Calculated properties

Crystal	System	Theory	Remark	¹⁷O quadrupole coupling constant (C_Q) [MHz]	η (EFG)
amorphous InGaZnO4	O atom (bonded to 1 In, 1 Ga and 1 Zn; 3.20 Å from the defect) at an O vacancy holding one H (charge +1; as H on metal; the missing O was bonded to 2 Ga and 1 Zn; nearest metals Ga at 1.8 Å, Zn at 2.0 Å, Ga at 2.8 Å, Zn at 3.2 Å and In at 3.3 Å)	DFT-r2SCAN	such values missed their lab check; a learned potential made the glass	4.35	0.72